Simulation summary

GGA-PBEsol predicts that RuNi5Cu2 in P-6m2 (at 10 GPa) has a density of states within about 0.2 eV of the Fermi level of 1.558 states/eV per atom, a spin polarisation near the Fermi level of -63.19 % and a largest spin moment on one atom of 0.698 μB. BLYP gives Cu1 Fe1 Ir6 in No. 123 a density of states within about 0.2 eV of the Fermi level of 1.300 states/eV per atom, a spin polarisation near the Fermi level of 12.57 % and a largest spin moment on one atom of 2.856 μB. r²SCAN predicts that Co2 Ir3 Rh1 Ru4 in No. 5 has a density of states within about 0.2 eV of the Fermi level of 0.962 states/eV per atom, a spin polarisation near the Fermi level of -8.96 % and a largest spin moment on one atom of 1.663 μB. GGA-PBEsol gives Cu1 Ni1 P2 Sr2 in No. 187 a density of states within about 0.2 eV of the Fermi level of 0.386 states/eV per atom, a shear modulus (Hill average) of 48.01 GPa, a Young's modulus (Hill average) of 120.2 GPa, an elastic constant C11 of 168.1 GPa, an elastic constant C12 of 62.91 GPa and an elastic constant C13 of 40.30 GPa. HSE03 predicts that MnFe3Co2Ni4 in Pmm2 has a density of states within about 0.2 eV of the Fermi level of 0.418 states/eV per atom, a spin polarisation near the Fermi level of -48.04 % and a largest spin moment on one atom of 3.826 μB. GGA-PBEsol predicts that Fe2PtCo2Ni2 in C2/m has a density of states within about 0.2 eV of the Fermi level of 0.992 states/eV per atom, a spin polarisation near the Fermi level of -67.93 % and a largest spin moment on one atom of 2.687 μB. v2-sregTM predicts that HfZr2N in Cmc21 (-4.5% biaxial strain in the (010) plane, other dimensions held) has a density of states within about 0.2 eV of the Fermi level of 0.638 states/eV per atom. r²SCAN gives Se2 Sn1 Te2 Zn3 in No. 123 a density of states within about 0.2 eV of the Fermi level of 0.222 states/eV per atom. rVV10 predicts that Hf2VS2Se4 in P-3m1 has a density of states within about 0.2 eV of the Fermi level of 0.260 states/eV per atom, a spin polarisation near the Fermi level of 77.12 %, a shear modulus (Hill average) of 22.58 GPa, a Young's modulus (Hill average) of 56.68 GPa, an elastic constant C11 of 111.2 GPa and an elastic constant C12 of 31.50 GPa. r2SCAN+SOC gives ordered PuAs0.75P0.25 in No. 221 a density of states within about 0.2 eV of the Fermi level of 1.355 states/eV per atom, a largest spin moment on one atom of 4.772 μB and a largest orbital moment on one atom, in size of 1.721 μB. r2SCAN-L gives Ta2GaC MAX phase (+0.75% axial strain in the [1-100] direction) a density of states within about 0.2 eV of the Fermi level of 0.389 states/eV per atom. HSE gives Cd1 Hg1 Sn2 Te4 in No. 10 a density of states within about 0.2 eV of the Fermi level of 0.194 states/eV per atom. GGA-PBEsol gives Hf8 Zn1 in No. 139 (at 2 gigapascals) a density of states within about 0.2 eV of the Fermi level of 1.017 states/eV per atom. r2SCAN+SOC gives La4 P2 Sb1 Se1 in No. 10 a density of states within about 0.2 eV of the Fermi level of 0.305 states/eV per atom. r2SCAN+SOC predicts that Ta5W2 in R-3m has a density of states within about 0.2 eV of the Fermi level of 0.928 states/eV per atom. GGA-PBEsol predicts that C4 Cr4 Sc1 in No. 87 has a density of states within about 0.2 eV of the Fermi level of 0.758 states/eV per atom.